DFT results

formula & space group & case & functional & remark & surface formation energy [J m⁻²] \\
\hline
Ir1 Rh3 & Pmmm, No. 47 & (110) face, film 6.6 angstroms in thickness & SevenNet-0 (machine-learned potential) & - & 1.93 \\
Cu1 Mg1 Rh1 Sn1 & F$\bar{4}$3m, No. 216 & (110) face, film 8.9 angstroms in thickness & BEEF-vdW & doubtful: it includes the strain energy of another functional's geometry & 0.88 \\
CrRh2 & I41/amd & (001) surface, 22.6 Å film & PET-OMat-S (machine-learned potential) & - & 2.52 \\
Ga1 Hf1 Ni1 & P$\bar{6}$2m, No. 189 & (10$\bar{1}$0) face, film 17.6 angstroms in thickness & HSE06 hybrid DFT & doubtful: it includes the strain energy of another functional's geometry & 2.37 \\
TiNb2CN2 & I4/mmm & (110) surface, 8.7 Å film & MACE-MPA-0 (machine-learned potential) & - & 1.36 \\
Au1 In2 Ni1 & P$\bar{3}$m1, No. 164 & (10$\bar{1}$0) face, film 3.6 angstroms in thickness & r2SCAN meta-GGA & - & 0.90 \\
Bi1 O8 Sb1 Y2 & Cmmm, No. 65 & (010) face, film 7.2 angstroms in thickness & DFT-LDA & doubtful: it includes the strain energy of another functional's geometry & 0.74 \\
RbNaO & P4/nmm & (100) surface, 6.1 Å film & HSE06 hybrid DFT & - & 0.41 \\